First-principles data

- Y$_3$ScIn$_4$, film with its surfaces parallel to the (110) planes, about 10 Å thick, with aluminum in place of the outermost indium: LDA density of states within about 0.2 eV of the Fermi level 0.750 states/eV per atom